When cubic intermetallic SrPb3 in Pm-3m, no. 221 (cell and coordinates from the r²SCAN meta-GGA) is calculated with r2SCAN (remark: the lattice has imaginary phonons at 295 K in one or more functionals), the specific Sharvin conductance, (001) plane is 0.285 ×10¹⁵ S/m², the specific Sharvin conductance, (110) plane is 0.297 ×10¹⁵ S/m² and the specific Sharvin conductance, (111) plane is 0.295 ×10¹⁵ S/m².

We ran transition-state theory on rev-vdW-DF2//r2SCAN+rVV10 on MoOF4 adsorbed on Mo native oxide, modeled as a-MoO3 with 4.1 OH/nm² (1.46 nm² supercell, gas pressure 10 Pa) (remark: not checked against measurements; one patch of a glass that a learned potential made) and found that its log10 of the equilibrium site occupancy (fraction of sites) by the intact molecule at 250 °C, neglecting reactions is -5.6.

When gaseous PbF (name: lead monofluoride) is calculated with ωB97M-V without VV10//ωB97X-D3(BJ), the dipole moment is 3.62 D.

When Sc(SO4)(H2O)5⁺ (aq) (pentagonal bipyramidal, singlet, ligand bound by 2 sulfuryl O; ligand, in any protonation state: sulfate) is calculated with B3LYP-D4/C-PCM with no outer waters, the internuclear distance between the most positively charged H and the O bonded to it is 0.971 Å, the ZPE correction is 367.3 kJ mol⁻¹ and the Sc coordination number is 7.

We ran r2SCAN-D4//ωB97X-D3(BJ) on gas-phase SO2(OH)⁺ production via e⁻ + H2SO4 → SO2(OH)⁺ + OH + 2e⁻ (parent molecule: sulfuric acid) (remark: not checked against measurements) and found that its reaction threshold energy from thermochemistry at 0 K is 13.22 eV.

When a vacancy of La in hexagonal La2O3 in P-3m1 (net spin 1 μB at charge 0 and 0 μB at charge -1, in a metastable form at charge 0) is calculated with r2SCAN (remark: the same atoms are lower as another defect; the host also self-traps holes; such energies were too low in their lab check), the vertical optical transition energy for hole ionization at q = 0 is 0.54 eV.

We ran PBEsol on r2SCAN+rVV10 geometries on a slab model of the orthorhombic Pca21 Hf0.5Zr0.5O2 (001) surface (free-standing, 4 cation layers) (c-axis polarization, plane-by-plane Hf/Zr alternation, 1×2 surface supercell, 1 extra O²⁻ on the positive surface and as many missing from the negative surface per 53 Å²) (remark: not checked against measurements; it may have no barrier to the lower form; only metastable) and found that its γ_surf (mean of both faces) is 1.86 J m⁻², its relative energy with the bulk monoclinic (P21/c) phase set to zero is 822.7 meV per cation and its ΔE_vac (P+ surface minus P− surface) is 0.66 eV.

When one nitrogen atom captured by a single vacancy in hexagonal Zr in P63/mmc, no. 194 (N coordinated by 5 Zr, vacancy formation energy included, N from NH3 releasing H2) is calculated with r2SCAN (remark: not checked against measurements; a site further from the vacancy may bind it more), the dissolution energy neglecting zero-point vibrations is -0.33 eV and the dissolution energy including zero-point vibrational energy is -0.77 eV.

When the gas-phase reaction Co(MeCp)(chd) + NH3 → Co(NH2)(chd) + MeCpH (chd: 1,3-cyclohexadiene) is calculated with transition-state theory on r2SCAN-D4//PBE0-D3(BJ) (remark: not checked against measurements; the saddle lies below the separated products; a ground state's spin is unsure; the products need a change of spin; the barrier from the reactants' complex may be much higher), the log10(k_obs/s⁻¹) under pseudo-first-order conditions, 100 Pa co-reactant, 200 °C is -16.5, the log10(k_obs/s⁻¹) under pseudo-first-order conditions, 100 Pa co-reactant, 300 °C is -13.0 and the log10(k_obs/s⁻¹) under pseudo-first-order conditions, 100 Pa co-reactant, 400 °C is -10.6.

We ran RPBE//rev-vdW-DF2 on AlCp adsorbed on Al/Ir-terminated IrAl(110) (remark: the same calculation in rev-vdW-DF2 missed its lab check on binding energies) and found that its ΔG of adsorption at 200 °C and a pressure of 10 Pa, harmonic adsorbate model is -1.41 eV, its ΔG of adsorption at 300 °C and a pressure of 10 Pa, harmonic adsorbate model is -1.16 eV and its ΔG of adsorption at 400 °C and a pressure of 10 Pa, harmonic adsorbate model is -0.92 eV.

We ran r2SCAN on a Ga atom (neighbours O at 1.79, 1.82 and 1.87 Å; nearest metal Zn at 2.74 Å; 1.77 Å from the defect) with the most spin in its sphere at an O vacancy (charge +1; the missing O was bonded to 1 In, 1 Ga and 2 Zn; nearest metals Ga at 1.8 Å, In at 2.3 Å, Zn at 2.3 Å, Zn at 2.5 Å and Zn at 3.4 Å) in amorphous In-Ga-Zn oxide (In:Ga:Zn = 4:1:1) (remark: not checked against measurements; a learned potential made the glass; it may ionize in a larger cell; this method's Ga and In couplings were 30 to 70% too small in two measured radicals; the isotropic part lacks core polarization; this form is never the stable one in HSE06) and found that its isotropic component of the ⁶⁹Ga hyperfine coupling tensor is 1543 MHz, its smallest-magnitude principal value of the ⁶⁹Ga hyperfine tensor is 1480 MHz, its intermediate-magnitude principal component of the gallium-69 hyperfine interaction is 1482 MHz and its principal ⁶⁹Ga HFCC (largest in magnitude) is 1668 MHz.

When an O vacancy near the (0001)-oriented 4H-SiC/Al2O3 interface (a-Al2O3/4H-SiC(0001) Si-face, interface 1, 4.8 Å into the a-Al2O3, site bonded to 4 Al) is calculated with HSE06 (remark: one site in one model; a metastable level; this method missed its lab check), the (+1/0) charge transition level above the VBM of 4H-SiC is 1.42 eV, the +1/0 ionization level below the CBM of 4H-SiC is 1.71 eV, the +1/0 trap level above the valence band edge of amorphous Al2O3 is 3.48 eV and the depth of the (+1/0) defect level below the conduction band edge of amorphous Al2O3 is 1.96 eV.

We ran r2SCAN+rVV10 on the tetragonal (P42/nmc) phase of Hf0.5Zr0.5O2 doped with Sb on 12.5% of cation sites, with 3.12% of the O sites vacant for charge compensation (zero external stress, random alloy modelled by one Hf14Zr14Sb4O62 SQS) (remark: the tetragonal cell is distorted, and is tetragonal only on average) and found that its cell volume divided by the number of cation sites is 34.02 Å3.

We ran DD-PBE0 on HSE06 geometries on a carbon substitutional on silicon in β-Si3N4 in P63/m, no. 176 (charge +1, spin 1/2, about Cs symmetry, nucleus: Si with 4 N at 1.72 to 1.73 Å, 1.72 Å from the atom with the most spin) and found that its net unpaired spin inside the atomic Voronoi polyhedron is 0.011 electrons.

We ran transition-state theory on optB88-vdW//r2SCAN+rVV10 on the reaction Ru(EtCp)(NC4H4) → Ru(EtCp)* + NC4H4* (Ru(EtCp)(NC4H4) = (ethylcyclopentadienyl)(pyrrolyl)ruthenium) at a full inhibitor layer of acetic acid (bound by AcOH → C2H3O2* + ½ H2; 7.6 per nm²), less one molecule per cell, on bare Ru(0001) (1.57 nm² cell, gas at 10 Pa) (remark: not checked against measurements; a surface atom is drawn up, over an unknown barrier; an inhibitor lifts off the surface, over an unknown barrier; from a constrained structure, not a true saddle; includes a rearrangement of the surface; the final products' energy is unknown; the inhibitors move aside, over an unknown barrier; with estimated vibrations) and found that its log10 of the net rate per site in s⁻¹ at 150 °C, for this reaction in the absence of competing ones is -76.1, its log10 of the net rate per site in s⁻¹ at 250 °C, for this reaction in the absence of competing ones is -61.8 and its log10 of the net rate per site in s⁻¹ at 350 °C, for this reaction in the absence of competing ones is -52.0.

When an isolated pair of neutral Ni and Hf atoms (lowest electronic state found, head-on collision, by centre-of-mass energy) is calculated with scalar-relativistic MP2 (remark: not checked against measurements; less sure, as one determinant describes the pair poorly), the turning-point distance for a collision energy of 300 eV is 0.843 Å.

When gaseous Hf(CH2Ph)Cl3 (name: (benzyl)trichlorohafnium) is calculated with ωB97M-V//ωB97X-D3(BJ), the C 2p AO contribution to the excess-electron MO (rearranged anion) is 51 %, the Hf 5d AO contribution to the excess-electron MO (rearranged anion) is 28 %, the Cl 3p AO contribution to the excess-electron MO (rearranged anion) is 6 %, the H 1s AO contribution to the excess-electron MO (rearranged anion) is 4 %, the residual weight of the rearranged anion's excess-electron orbital after projection onto the occupied free-atom shells is 9 % and the square root of the mean-square radius of the rearranged anion's excess-electron orbital is 2.3 Å.

When the reaction Si-C + H2 → Si-H + H-C of one molecule with one Si-C bond in organosilicate glass (SiCOH) with CH2 as a quarter of its bridges (modelled as Si32C16O48H32) (at one 1.88 Å bond picked as typical, with the attacked Si bonded to 2 O and 2 C, and the leaving C to 2 H and 2 Si at angles of 107°, 108° and 118° to the bond) is calculated with transition-state theory on r2SCAN+rVV10 (remark: not checked against measurements; the glass is a bond-switching model; other bonds change too; no tunnelling or back reaction), the common logarithm of the preexponential factor A in s⁻¹ (T = 900 °C, zero-point contribution included) is 9.3.

We ran optB88-vdW//rev-vdW-DF2 on SiH2Cl2 adsorbed on Ni/Si-terminated NiSi(111) precovered with 2.6 Si per nm² (1.16 nm² cell) (remark: the same calculation in rev-vdW-DF2 missed its lab check on clean surfaces) and found that its adsorbate binding energy (negative = attractive) is -0.49 eV and its E_ads − E_ads(clean surface), positive if weaker is -0.01 eV.

We ran HSE06 on the palladium interstitial in rhombohedral GeTe (remark: a lower state may be missing; a further charge may be stable; this method missed its lab check) and found that its only stable charge state q is 0.00 e.

We ran PBEsol + Landauer transport on the Σ9 (221) symmetric tilt grain boundary about the [1-10] axis in CsCl-type NiAl with Al in place of Ni (with 1.35 solute atoms per square nanometre) (remark: the same calculation in r2SCAN missed its lab check on pure metals' clean boundaries; a lower structure may exist; may not be converged) and found that its impurity-induced excess boundary resistance (resistance × area) is -0.040 fΩ m², its specific resistance is 1.03 fΩ m², its mean probability of electron backscattering at the interface is 52.2 % and its Landauer conductance divided by cross-sectional area is 0.5086 ×10¹⁵ S/m².

When gaseous Ta(iPr)F4 (name: tetrafluoro(isopropyl)tantalum) is calculated with ωB97X-D3(BJ), the center–ligand internuclear distance R(Ta–C) is 2.126 Å, the shortest center-to-ligand Ta-F distance is 1.869 Å, the longest centre–ligand distance r_max(Ta–F) is 1.887 Å, the smallest angle subtended at tantalum by its carbon and fluorine neighbours is 90 °, the largest carbon–tantalum–fluorine bond angle is 114 ° and the smallest F–Ta–F bond angle is 89 °.

When Sc on C's site in 4H-SiC in P63mc (4H polytype, hexagonal (h) C site, charge +1, Sc relaxed off the site, like an interstitial beside a vacancy) is calculated with HSE06 (remark: from a small supercell, whose images affect the defect strongly), the interatomic distance between Sc and the 3rd through 4th nearest of the carbon atoms neighboring it or its unrelaxed position is 2.43 Å, the Sc–C bond-stretching force constant (3rd to 4th closest C atoms among the neighbours of Sc and of its original site) is 2.5 eV/Å², the length of the 4th to 5th shortest Sc···Si contacts among Si atoms neighboring Sc or its site before relaxation is 2.45 Å, the longitudinal spring constant between scandium and its 4th through 5th nearest silicon atoms among the neighbors of its relaxed and initial positions is 8.7 eV/Å², the scandium–silicon separation for the 6th closest Si in the combined coordination environment of Sc and its unrelaxed site is 3.03 Å and the k_stretch(Sc–Si) for the 6th closest Si to Sc among those adjacent to it or to its initial site is 0.3 eV/Å².

When the removal of one surface atom as TiF4(g) on initially bare (110)-oriented rutile TiO2 after replacement of 3.5 × 10¹⁴ O atoms/cm² with 2 F per atom removed (cell area 1.15 nm²) is calculated with RPBE//r2SCAN+rVV10 (remark: not checked against measurements; an upper bound; sensitive to the slab's thickness), the removal energy of the most easily removed site found, with surface species providing any ligands is 1.03 eV.